Relaxed structures from a DFT study of bis(cyclopentadienyl)ruthenium adsorbed on amorphous HfO2 with 6.7 F per nm²

They can include metastable forms and reference structures, such as a clean host or a free molecule. Learned potentials proposed many of the starting structures, and made any amorphous part.

A slab (C10F8H16Hf28O55Ru), relaxed in r2SCAN+rVV10 with the first 49 atoms held:
118
Lattice="11.0452 0 0 -0.3012 10.8186 0 0 0 32.5" pbc="T T F"
H 3.936 6.808 6
O 4.146 7.474 6.655
H 0.503 1.544 7.021
H 2.618 3.776 7.006
O 1.034 0.885 7.479
O 1.971 3.436 7.627
H 6.892 8.544 7.691
O 1.544 9.102 7.87
O 9.528 8.735 8.066
Hf 3.057 7.979 8.209
H 4.377 10.627 8.22
O 2.018 6.307 8.3
O 4.565 9.685 8.312
O 6.901 8.256 8.61
Hf -0.088 9.996 8.558
O 10.165 4.413 8.75
Hf 2.333 1.742 8.914
O 4.261 1.958 8.916
Hf 1.026 4.792 8.981
H 6.879 6.044 8.958
O 9.872 0.572 9.287
O 6.962 5.309 9.578
O 7.57 2.533 9.751
Hf 8.725 8.243 9.782
O 1.72 0.124 9.932
Hf 5.617 9.168 10.042
O 1.548 3.061 10.13
Hf 8.717 4.309 10.109
O 3.958 7.954 10.117
Hf 5.618 2.347 10.356
O 9.403 6.454 10.39
O 10.53 9.066 10.431
O 5.564 0.263 10.567
Hf 8.797 1.012 10.78
O 7.66 9.826 10.836
O 0.983 5.385 10.872
O 5.046 4.194 10.951
O 6.887 7.56 10.973
O 9.74 2.813 11.216
Hf 6.206 5.764 11.69
O 1.466 8.172 11.661
Hf 0.732 10.249 11.7
Hf -0.152 6.857 11.828
Hf 0.517 3.438 11.92
O 7.726 4.499 11.956
O 4.279 2.08 12.061
O 6.846 1.814 12.203
Hf 3.387 7.977 12.179
O 5.192 9.052 12.168
O 9.959 0.184 12.25
O 0.983 1.497 12.351
O 4.181 6.146 12.36
O 10.291 5.044 12.605
O 2.768 10.182 12.579
Hf 5.177 0.324 12.653
Hf 4.037 3.96 12.813
O 9.396 8.116 12.823
Hf 7.38 8.714 12.766
O 2.051 4.106 13.187
O 6.857 6.837 13.39
Hf 7.387 3.188 13.601
O 6.697 10.457 13.586
O 5.774 4.409 13.657
O 0.411 9.881 13.727
O 0.403 6.847 13.934
Hf 10.727 1.057 13.985
O -0.043 3.141 14.229
O 2.971 8.081 14.241
O 8.792 1.784 14.301
O 4.411 0.144 14.532
O 3.797 2.743 14.543
Hf 10.3 5.123 14.588
Hf 2.215 10.102 14.741
O 8.318 4.718 14.757
Hf 10.111 8.597 14.767
O 7.859 8.621 14.947
O 1.531 1.173 15.019
O 6.411 1.949 15.008
Hf 1.914 3.292 15.114
Hf 7.487 6.584 15.244
Hf 7.793 0.301 15.254
O 9.493 10.496 15.278
O 3.307 5.159 15.397
Hf 1.902 6.85 15.406
O 9.487 6.796 15.629
O 0.843 5.008 15.848
F 5.473 7.1 15.784
Hf 4.619 1.592 15.918
O 0.943 8.598 15.874
F 3.319 0.003 16.64
F 6.212 0.158 16.661
F 5.199 3.497 16.836
Hf 4.632 5.483 16.79
F 2.849 2.62 16.873
F 6.776 5.53 16.921
H 10.296 3.171 17.066
F 3.167 7.041 17.067
C 10.01 2.192 17.421
H 7.767 2.295 17.357
C 8.66 1.716 17.556
H 0.93 1.214 17.869
C 10.897 1.166 17.871
C 8.729 0.381 18.119
C 10.111 0.059 18.303
H 7.583 10.578 18.375
F 4.252 5.296 18.644
H 10.197 9.944 18.682
Ru 9.594 1.803 19.509
H 10.087 4.569 20.282
H 7.589 3.611 20.625
C 9.827 3.608 20.699
C 8.505 3.101 20.882
H 0.778 2.7 21.147
C 10.748 2.617 21.157
C 8.608 1.797 21.454
C 9.994 1.497 21.624
H 7.783 1.151 21.71
H 10.4 0.586 22.034

A slab (C10F8H16Hf28O55Ru), relaxed in r2SCAN+rVV10 with the first 49 atoms held:
118
Lattice="11.0452 0 0 -0.3012 10.8186 0 0 0 32.5" pbc="T T F"
H 3.936 6.808 6
O 4.146 7.474 6.655
H 0.503 1.544 7.021
H 2.618 3.776 7.006
O 1.034 0.885 7.479
O 1.971 3.436 7.627
H 6.892 8.544 7.691
O 1.544 9.102 7.87
O 9.528 8.735 8.066
Hf 3.057 7.979 8.209
H 4.377 10.627 8.22
O 2.018 6.307 8.3
O 4.565 9.685 8.312
O 6.901 8.256 8.61
Hf -0.088 9.996 8.558
O 10.165 4.413 8.75
Hf 2.333 1.742 8.914
O 4.261 1.958 8.916
Hf 1.026 4.792 8.981
H 6.879 6.044 8.958
O 9.872 0.572 9.287
O 6.962 5.309 9.578
O 7.57 2.533 9.751
Hf 8.725 8.243 9.782
O 1.72 0.124 9.932
Hf 5.617 9.168 10.042
O 1.548 3.061 10.13
Hf 8.717 4.309 10.109
O 3.958 7.954 10.117
Hf 5.618 2.347 10.356
O 9.403 6.454 10.39
O 10.53 9.066 10.431
O 5.564 0.263 10.567
Hf 8.797 1.012 10.78
O 7.66 9.826 10.836
O 0.983 5.385 10.872
O 5.046 4.194 10.951
O 6.887 7.56 10.973
O 9.74 2.813 11.216
Hf 6.206 5.764 11.69
O 1.466 8.172 11.661
Hf 0.732 10.249 11.7
Hf -0.152 6.857 11.828
Hf 0.517 3.438 11.92
O 7.726 4.499 11.956
O 4.279 2.08 12.061
O 6.846 1.814 12.203
Hf 3.387 7.977 12.179
O 5.192 9.052 12.168
O 9.95 0.184 12.253
O 0.98 1.495 12.351
O 4.179 6.146 12.361
O 10.295 5.044 12.61
O 2.766 10.182 12.576
Hf 5.177 0.324 12.657
Hf 4.035 3.961 12.813
O 9.395 8.117 12.812
Hf 7.375 8.718 12.772
O 2.048 4.108 13.186
O 6.848 6.837 13.388
Hf 7.384 3.187 13.593
O 6.69 10.457 13.621
O 5.776 4.409 13.654
O 0.408 9.883 13.726
O 0.401 6.853 13.935
Hf 10.719 1.054 13.981
O -0.045 3.139 14.233
O 2.971 8.089 14.242
O 8.79 1.786 14.33
O 4.396 0.164 14.526
O 3.793 2.752 14.543
Hf 10.305 5.12 14.596
O 8.319 4.714 14.745
Hf 2.212 10.108 14.743
Hf 10.106 8.594 14.756
O 7.868 8.606 14.925
O 1.512 1.176 15.031
O 6.412 1.963 15.017
Hf 1.914 3.298 15.117
Hf 7.49 6.569 15.238
Hf 7.784 0.313 15.294
O 9.493 10.497 15.29
O 3.318 5.173 15.395
Hf 1.903 6.855 15.408
O 9.485 6.792 15.625
O 0.856 5.017 15.84
F 5.491 7.121 15.808
Hf 4.612 1.6 15.927
O 0.937 8.601 15.876
H 8.173 2.749 16.479
F 3.315 -0.001 16.636
F 6.153 0.176 16.653
H 10.812 2.066 16.795
F 5.185 3.502 16.847
Hf 4.634 5.496 16.794
F 2.844 2.62 16.872
F 6.775 5.506 16.902
F 3.169 7.052 17.07
H 7.667 9.244 17.075
C 8.704 2.6 17.405
C 10.104 2.329 17.567
H 10.294 9.335 17.773
C 8.067 9.611 18.01
C 9.445 9.583 18.395
F 4.259 5.307 18.65
Ru 8.989 0.8 18.656
C 8.148 2.834 18.697
H 7.119 3.087 18.901
C 10.409 2.413 18.956
C 7.287 10.003 19.143
H 6.215 10.107 19.161
H 0.337 2.26 19.396
C 9.2 2.721 19.652
C 9.512 9.949 19.771
C 8.183 10.208 20.231
H 10.415 10.032 20.355
H 9.1 2.843 20.72
H 7.908 10.519 21.227

A slab (C10F8H16Hf28O55Ru), relaxed in r2SCAN+rVV10 with the first 49 atoms held:
118
Lattice="11.0452 0 0 -0.3012 10.8186 0 0 0 32.5" pbc="T T F"
H 3.936 6.808 6
O 4.146 7.474 6.655
H 0.503 1.544 7.021
H 2.618 3.776 7.006
O 1.034 0.885 7.479
O 1.971 3.436 7.627
H 6.892 8.544 7.691
O 1.544 9.102 7.87
O 9.528 8.735 8.066
Hf 3.057 7.979 8.209
H 4.377 10.627 8.22
O 2.018 6.307 8.3
O 4.565 9.685 8.312
O 6.901 8.256 8.61
Hf -0.088 9.996 8.558
O 10.165 4.413 8.75
Hf 2.333 1.742 8.914
O 4.261 1.958 8.916
Hf 1.026 4.792 8.981
H 6.879 6.044 8.958
O 9.872 0.572 9.287
O 6.962 5.309 9.578
O 7.57 2.533 9.751
Hf 8.725 8.243 9.782
O 1.72 0.124 9.932
Hf 5.617 9.168 10.042
O 1.548 3.061 10.13
Hf 8.717 4.309 10.109
O 3.958 7.954 10.117
Hf 5.618 2.347 10.356
O 9.403 6.454 10.39
O 10.53 9.066 10.431
O 5.564 0.263 10.567
Hf 8.797 1.012 10.78
O 7.66 9.826 10.836
O 0.983 5.385 10.872
O 5.046 4.194 10.951
O 6.887 7.56 10.973
O 9.74 2.813 11.216
Hf 6.206 5.764 11.69
O 1.466 8.172 11.661
Hf 0.732 10.249 11.7
Hf -0.152 6.857 11.828
Hf 0.517 3.438 11.92
O 7.726 4.499 11.956
O 4.279 2.08 12.061
O 6.846 1.814 12.203
Hf 3.387 7.977 12.179
O 5.192 9.052 12.168
O 9.953 0.185 12.257
O 0.98 1.495 12.353
O 4.178 6.144 12.359
O 10.297 5.043 12.613
O 2.766 10.186 12.58
Hf 5.176 0.326 12.653
Hf 4.035 3.961 12.814
O 9.396 8.114 12.82
Hf 7.381 8.713 12.762
O 2.051 4.101 13.189
O 6.845 6.842 13.388
Hf 7.387 3.191 13.599
O 6.702 10.459 13.575
O 5.773 4.407 13.656
O 0.409 9.881 13.729
O 0.397 6.85 13.936
Hf 10.732 1.056 13.992
O -0.038 3.139 14.232
O 2.976 8.083 14.237
O 8.799 1.792 14.311
O 4.421 0.13 14.537
O 3.793 2.733 14.54
Hf 10.301 5.113 14.6
O 8.309 4.737 14.73
Hf 2.217 10.1 14.744
Hf 10.113 8.592 14.766
O 7.866 8.623 14.938
O 1.532 1.169 15.027
O 6.404 1.939 14.988
Hf 1.912 3.289 15.12
Hf 7.793 0.307 15.236
Hf 7.488 6.588 15.239
O 9.497 10.494 15.302
O 3.324 5.159 15.385
Hf 1.907 6.85 15.402
O 9.488 6.794 15.64
O 0.866 5.023 15.837
F 5.481 7.109 15.792
Hf 4.62 1.589 15.913
O 0.95 8.599 15.871
F 3.333 0.001 16.639
F 6.268 0.172 16.682
F 5.213 3.5 16.818
Hf 4.636 5.485 16.784
F 2.875 2.625 16.873
F 6.786 5.528 16.917
F 3.171 7.038 17.065
H 7.373 2.863 17.418
H 9.516 4.473 17.371
C 8.395 2.545 17.546
C 9.54 3.399 17.494
C 10.71 2.6 17.712
C 8.869 1.203 17.793
H 0.68 2.961 17.788
C 10.299 1.247 17.9
H 8.25 0.336 17.992
H 10.954 0.404 18.056
F 4.24 5.273 18.632
Ru 9.411 2.483 19.457
H 9.338 5.049 20.838
H 7.113 3.532 20.924
C 9.302 3.987 21.024
C 8.124 3.184 21.07
C 8.521 1.838 21.337
C 10.427 3.139 21.263
H 0.415 3.449 21.287
H 7.859 0.99 21.431
C 9.943 1.81 21.459
H 10.546 0.939 21.662

A slab (C10F8H16Hf28O55Ru), relaxed in r2SCAN+rVV10 with the first 49 atoms held:
118
Lattice="11.0452 0 0 -0.3012 10.8186 0 0 0 32.5" pbc="T T F"
H 3.936 6.808 6
O 4.146 7.474 6.655
H 0.503 1.544 7.021
H 2.618 3.776 7.006
O 1.034 0.885 7.479
O 1.971 3.436 7.627
H 6.892 8.544 7.691
O 1.544 9.102 7.87
O 9.528 8.735 8.066
Hf 3.057 7.979 8.209
H 4.377 10.627 8.22
O 2.018 6.307 8.3
O 4.565 9.685 8.312
O 6.901 8.256 8.61
Hf -0.088 9.996 8.558
O 10.165 4.413 8.75
Hf 2.333 1.742 8.914
O 4.261 1.958 8.916
Hf 1.026 4.792 8.981
H 6.879 6.044 8.958
O 9.872 0.572 9.287
O 6.962 5.309 9.578
O 7.57 2.533 9.751
Hf 8.725 8.243 9.782
O 1.72 0.124 9.932
Hf 5.617 9.168 10.042
O 1.548 3.061 10.13
Hf 8.717 4.309 10.109
O 3.958 7.954 10.117
Hf 5.618 2.347 10.356
O 9.403 6.454 10.39
O 10.53 9.066 10.431
O 5.564 0.263 10.567
Hf 8.797 1.012 10.78
O 7.66 9.826 10.836
O 0.983 5.385 10.872
O 5.046 4.194 10.951
O 6.887 7.56 10.973
O 9.74 2.813 11.216
Hf 6.206 5.764 11.69
O 1.466 8.172 11.661
Hf 0.732 10.249 11.7
Hf -0.152 6.857 11.828
Hf 0.517 3.438 11.92
O 7.726 4.499 11.956
O 4.279 2.08 12.061
O 6.846 1.814 12.203
Hf 3.387 7.977 12.179
O 5.192 9.052 12.168
O 9.974 0.175 12.237
O 0.988 1.503 12.355
O 4.178 6.146 12.36
O 10.298 5.04 12.616
O 2.77 10.187 12.582
Hf 5.176 0.324 12.654
Hf 4.034 3.958 12.817
O 9.4 8.119 12.819
Hf 7.38 8.715 12.764
O 2.044 4.096 13.196
O 6.864 6.837 13.389
Hf 7.391 3.191 13.597
O 6.694 10.456 13.586
O 5.774 4.41 13.65
O 0.417 9.886 13.728
O 0.402 6.85 13.935
Hf 10.735 1.053 13.974
O 8.795 1.769 14.25
O 2.973 8.09 14.24
O -0.05 3.135 14.271
O 4.418 0.157 14.536
O 3.799 2.743 14.551
Hf 10.303 5.121 14.603
Hf 2.223 10.114 14.748
O 8.317 4.718 14.77
Hf 10.116 8.601 14.764
O 7.87 8.63 14.942
O 1.526 1.173 15.033
O 6.424 1.953 15.007
Hf 1.918 3.291 15.132
Hf 7.491 6.594 15.246
Hf 7.793 0.306 15.251
O 9.508 10.507 15.299
O 3.306 5.172 15.392
Hf 1.901 6.86 15.404
O 9.491 6.803 15.63
F 5.473 7.113 15.761
Hf 4.641 1.601 15.928
O 0.849 5.019 15.859
O 0.943 8.606 15.873
H 9.483 2.132 16.48
F 3.342 0.014 16.642
F 6.253 0.147 16.656
F 5.195 3.533 16.805
Hf 4.624 5.51 16.786
F 2.861 2.629 16.884
F 6.775 5.574 16.94
F 3.166 7.063 17.063
C 8.918 1.802 17.338
H 7.567 3.553 17.705
H 9.52 10.619 17.85
C 7.939 2.594 18.027
C 9.123 0.585 18.094
H 0.63 4.212 18.308
F 4.23 5.297 18.633
H 1.509 1.791 19.091
C 8.256 0.639 19.228
C 7.531 1.868 19.184
C 0.326 3.684 19.2
Ru 9.685 2.296 19.293
C 0.792 2.401 19.62
H 6.798 2.196 19.904
H 7.858 10.693 19.982
H 9.899 5.089 20.13
C 10.431 4.151 20.166
C 0.142 2.078 20.849
C 10.315 3.159 21.187
H 0.282 1.174 21.422
H 9.684 3.216 22.059

A slab (C10F8H16Hf28O55Ru), relaxed in r2SCAN+rVV10 with the first 49 atoms held:
118
Lattice="11.0452 0 0 -0.3012 10.8186 0 0 0 32.5" pbc="T T F"
H 3.936 6.808 6
O 4.146 7.474 6.655
H 0.503 1.544 7.021
H 2.618 3.776 7.006
O 1.034 0.885 7.479
O 1.971 3.436 7.627
H 6.892 8.544 7.691
O 1.544 9.102 7.87
O 9.528 8.735 8.066
Hf 3.057 7.979 8.209
H 4.377 10.627 8.22
O 2.018 6.307 8.3
O 4.565 9.685 8.312
O 6.901 8.256 8.61
Hf -0.088 9.996 8.558
O 10.165 4.413 8.75
Hf 2.333 1.742 8.914
O 4.261 1.958 8.916
Hf 1.026 4.792 8.981
H 6.879 6.044 8.958
O 9.872 0.572 9.287
O 6.962 5.309 9.578
O 7.57 2.533 9.751
Hf 8.725 8.243 9.782
O 1.72 0.124 9.932
Hf 5.617 9.168 10.042
O 1.548 3.061 10.13
Hf 8.717 4.309 10.109
O 3.958 7.954 10.117
Hf 5.618 2.347 10.356
O 9.403 6.454 10.39
O 10.53 9.066 10.431
O 5.564 0.263 10.567
Hf 8.797 1.012 10.78
O 7.66 9.826 10.836
O 0.983 5.385 10.872
O 5.046 4.194 10.951
O 6.887 7.56 10.973
O 9.74 2.813 11.216
Hf 6.206 5.764 11.69
O 1.466 8.172 11.661
Hf 0.732 10.249 11.7
Hf -0.152 6.857 11.828
Hf 0.517 3.438 11.92
O 7.726 4.499 11.956
O 4.279 2.08 12.061
O 6.846 1.814 12.203
Hf 3.387 7.977 12.179
O 5.192 9.052 12.168
O 9.965 0.18 12.246
O 0.983 1.501 12.358
O 4.178 6.145 12.359
O 10.299 5.04 12.616
O 2.768 10.19 12.583
Hf 5.171 0.324 12.655
Hf 4.034 3.959 12.817
O 9.401 8.118 12.821
Hf 7.383 8.709 12.763
O 2.047 4.095 13.192
O 6.86 6.834 13.389
Hf 7.388 3.19 13.59
O 6.702 10.456 13.572
O 5.774 4.407 13.653
O 0.412 9.888 13.731
O 0.402 6.853 13.935
Hf 10.731 1.056 13.983
O 2.978 8.089 14.237
O 8.798 1.782 14.278
O -0.044 3.138 14.263
O 4.428 0.134 14.542
O 3.795 2.73 14.545
Hf 10.308 5.12 14.603
O 8.317 4.723 14.752
Hf 10.116 8.6 14.769
Hf 2.221 10.107 14.752
O 7.868 8.626 14.935
O 1.521 1.171 15.042
O 6.41 1.938 14.982
Hf 1.917 3.293 15.132
Hf 7.791 0.3 15.23
Hf 7.492 6.589 15.246
O 9.496 10.503 15.311
O 3.324 5.164 15.377
Hf 1.911 6.856 15.403
O 9.493 6.801 15.635
O 0.866 5.026 15.841
F 5.481 7.111 15.773
Hf 4.637 1.597 15.921
O 0.953 8.604 15.869
H 8.48 3.038 16.489
F 3.345 0.014 16.641
F 6.318 0.164 16.686
F 5.22 3.512 16.795
Hf 4.636 5.491 16.779
F 2.871 2.638 16.878
F 6.781 5.547 16.925
H 10.673 1.455 17.002
F 3.177 7.045 17.059
C 8.655 2.428 17.362
C 9.822 1.628 17.643
H 10.233 5.869 17.877
C 7.798 2.37 18.511
H 1.325 4.335 18.502
H 6.852 2.879 18.613
F 4.21 5.247 18.615
C 10.368 5.306 18.788
C 9.662 1.068 18.948
Ru 9.703 3.245 19.083
C 0.453 4.495 19.117
H 10.364 0.413 19.441
C 8.418 1.526 19.48
C 9.453 5.253 19.883
H 8.501 5.759 19.94
H 8.014 1.275 20.448
C 0.235 3.942 20.414
H 0.911 3.287 20.941
C 10.016 4.409 20.889
H 9.567 4.169 21.84

A slab (C10F8H16Hf28O55Ru), relaxed in r2SCAN+rVV10 with the first 49 atoms held:
118
Lattice="11.0452 0 0 -0.3012 10.8186 0 0 0 32.5" pbc="T T F"
H 3.936 6.808 6
O 4.146 7.474 6.655
H 0.503 1.544 7.021
H 2.618 3.776 7.006
O 1.034 0.885 7.479
O 1.971 3.436 7.627
H 6.892 8.544 7.691
O 1.544 9.102 7.87
O 9.528 8.735 8.066
Hf 3.057 7.979 8.209
H 4.377 10.627 8.22
O 2.018 6.307 8.3
O 4.565 9.685 8.312
O 6.901 8.256 8.61
Hf -0.088 9.996 8.558
O 10.165 4.413 8.75
Hf 2.333 1.742 8.914
O 4.261 1.958 8.916
Hf 1.026 4.792 8.981
H 6.879 6.044 8.958
O 9.872 0.572 9.287
O 6.962 5.309 9.578
O 7.57 2.533 9.751
Hf 8.725 8.243 9.782
O 1.72 0.124 9.932
Hf 5.617 9.168 10.042
O 1.548 3.061 10.13
Hf 8.717 4.309 10.109
O 3.958 7.954 10.117
Hf 5.618 2.347 10.356
O 9.403 6.454 10.39
O 10.53 9.066 10.431
O 5.564 0.263 10.567
Hf 8.797 1.012 10.78
O 7.66 9.826 10.836
O 0.983 5.385 10.872
O 5.046 4.194 10.951
O 6.887 7.56 10.973
O 9.74 2.813 11.216
Hf 6.206 5.764 11.69
O 1.466 8.172 11.661
Hf 0.732 10.249 11.7
Hf -0.152 6.857 11.828
Hf 0.517 3.438 11.92
O 7.726 4.499 11.956
O 4.279 2.08 12.061
O 6.846 1.814 12.203
Hf 3.387 7.977 12.179
O 5.192 9.052 12.168
O 9.955 0.183 12.26
O 0.986 1.501 12.339
O 4.187 6.147 12.364
O 10.291 5.049 12.607
O 2.793 10.205 12.586
Hf 5.143 0.303 12.663
Hf 7.385 8.715 12.735
Hf 4.031 3.962 12.802
O 9.414 8.12 12.798
O 2.049 4.12 13.174
O 6.857 6.841 13.39
O 6.673 10.44 13.524
Hf 7.373 3.159 13.632
O 5.767 4.371 13.67
O 0.435 9.902 13.717
O 0.4 6.864 13.927
Hf 10.749 1.081 13.98
O -0.044 3.164 14.229
O 2.969 8.107 14.232
O 8.817 1.803 14.319
O 3.781 2.772 14.549
O 4.451 0.153 14.599
Hf 10.286 5.136 14.588
Hf 10.141 8.617 14.746
O 8.298 4.744 14.753
Hf 2.226 10.127 14.757
O 7.911 8.678 14.883
O 1.535 1.215 15.006
Hf 1.896 3.336 15.111
Hf 7.879 0.189 15.183
O 6.437 1.826 15.179
Hf 7.509 6.626 15.239
O 9.589 10.524 15.321
O 3.3 5.242 15.365
Hf 1.89 6.876 15.394
O 9.495 6.827 15.618
F 5.491 7.204 15.738
O 0.833 5.041 15.84
O 0.951 8.631 15.862
Hf 4.569 1.671 15.961
F 3.241 0.052 16.62
F 5.189 3.66 16.683
Hf 4.63 5.606 16.746
F 2.804 2.735 16.871
F 6.778 5.653 16.93
F 3.164 7.133 17.048
F 6.985 10.628 16.987
H 6.275 1.673 17.999
H 5.284 9.899 18.36
C 5.357 1.318 18.458
F 4.266 5.376 18.606
C 4.753 10.75 18.752
C 4.402 2.134 19.179
H 4.356 3.211 19.174
C 3.599 10.728 19.579
C 3.502 1.255 19.841
H 3.103 9.84 19.938
H 2.658 1.558 20.442
Ru 5.538 0.951 20.589
H 8.348 1.721 20.703
H 7.443 9.968 21.224
C 7.541 1.376 21.332
C 7.221 0.012 21.605
C 6.603 2.202 22.022
H 6.58 3.281 22.013
C 5.776 10.812 22.461
C 5.696 1.348 22.72
H 5.287 9.931 22.848
H 4.87 1.667 23.336

A slab (C10F8H16Hf28O55Ru), relaxed in r2SCAN+rVV10 with the first 49 atoms held:
118
Lattice="11.0452 0 0 -0.3012 10.8186 0 0 0 32.5" pbc="T T F"
H 3.936 6.808 6
O 4.147 7.473 6.655
H 0.503 1.544 7.021
H 2.618 3.776 7.005
O 1.034 0.885 7.479
O 1.971 3.436 7.627
H 6.892 8.544 7.691
O 1.544 9.102 7.869
O 9.528 8.735 8.066
Hf 3.057 7.979 8.209
H 4.377 10.627 8.22
O 2.018 6.307 8.3
O 4.565 9.685 8.312
O 6.901 8.257 8.61
Hf -0.088 9.996 8.559
O 10.165 4.413 8.75
Hf 2.333 1.742 8.914
O 4.261 1.958 8.916
Hf 1.026 4.792 8.981
H 6.879 6.044 8.958
O 9.872 0.572 9.287
O 6.962 5.309 9.578
O 7.571 2.533 9.751
Hf 8.725 8.243 9.782
O 1.72 0.124 9.932
Hf 5.617 9.168 10.042
O 1.548 3.061 10.13
Hf 8.717 4.309 10.109
O 3.958 7.954 10.117
Hf 5.618 2.347 10.356
O 9.403 6.454 10.389
O 10.53 9.066 10.431
O 5.564 0.263 10.567
Hf 8.797 1.012 10.78
O 7.66 9.826 10.836
O 0.983 5.385 10.872
O 5.046 4.194 10.951
O 6.887 7.56 10.973
O 9.74 2.813 11.216
Hf 6.206 5.764 11.69
O 1.466 8.172 11.661
Hf 0.733 10.249 11.7
Hf -0.152 6.857 11.828
Hf 0.517 3.438 11.92
O 7.726 4.499 11.956
O 4.279 2.079 12.061
O 6.846 1.814 12.203
Hf 3.387 7.977 12.179
O 5.192 9.052 12.168
O 9.946 0.183 12.268
O 0.977 1.492 12.348
O 4.179 6.144 12.358
Hf 5.155 0.32 12.647
O 10.306 5.046 12.629
O 2.772 10.196 12.584
Hf 7.389 8.711 12.743
Hf 4.036 3.96 12.817
O 9.403 8.119 12.821
O 2.055 4.087 13.193
O 6.844 6.85 13.386
O 6.702 10.462 13.521
Hf 7.391 3.183 13.596
O 5.778 4.397 13.654
O 0.416 9.892 13.732
O 0.398 6.863 13.942
Hf 10.741 1.063 13.994
O -0.031 3.14 14.233
O 2.988 8.09 14.232
O 8.804 1.779 14.321
O 3.801 2.725 14.543
O 4.453 0.118 14.553
Hf 10.304 5.118 14.623
O 8.298 4.76 14.714
Hf 10.13 8.608 14.771
Hf 2.231 10.108 14.757
O 7.865 8.671 14.921
O 1.546 1.168 15.027
O 6.428 1.918 14.999
Hf 1.918 3.294 15.142
Hf 7.796 0.236 15.187
Hf 7.492 6.605 15.233
O 3.346 5.16 15.372
Hf 1.923 6.854 15.399
O 9.522 10.517 15.36
O 9.483 6.821 15.631
O 0.894 5.04 15.816
F 5.484 7.119 15.782
Hf 4.644 1.608 15.912
O 0.969 8.611 15.867
H 8.749 3.121 16.474
F 3.364 0.016 16.646
F 6.432 0.145 16.723
F 5.252 3.511 16.798
Hf 4.651 5.485 16.781
F 2.918 2.628 16.873
F 6.797 5.557 16.914
H 10.806 1.419 17.052
F 3.181 7.034 17.062
C 9.548 3.29 17.179
C 10.633 2.396 17.48
C 9.686 4.446 18.017
H 9.024 5.296 18.037
C 0.383 3.005 18.502
F 4.245 5.251 18.623
C 10.846 4.265 18.828
H 7.297 0.657 18.908
H 1.277 2.585 18.935
Ru 9.393 2.683 19.249
H 0.179 4.963 19.557
C 7.797 1.251 19.658
H 6.55 3.113 19.746
C 7.397 2.548 20.106
H 9.208 10.766 20.282
C 8.964 0.872 20.391
C 8.314 2.965 21.118
C 9.283 1.93 21.293
H 8.281 3.901 21.654
H 10.111 1.947 21.984
